With r2SCAN+rVV10, we obtain for the band of the O-H stretch of OH bonded to Ga (one mode per cell) at the reacting site after the step O-H* + O-AlMe2* → (O)2AlMe* + CH4 (earlier: AlMe3 monomer binds at O-H and loses Me as CH4) on amorphous InGaZnO4 with 6.9 OH per nm² (1.2 nm² cell) (remark: one small patch, and a learned potential made the glass; noisy force constants; the product may have lower forms) a Cartesian harmonic force constant k coupling the two atoms along their bond of 50.1 eV/Å².